Simulation summary

interstitial molecular O₂ in amorphous In-Ga-Zn-O with In:Ga:Zn of 4:2:3 by DD-PBE0 (remark: a learned potential made the glass; not checked against measurements, and a related check on crystals missed) → (0/-2) transition level SD over void-adjacent sites 0.24 eV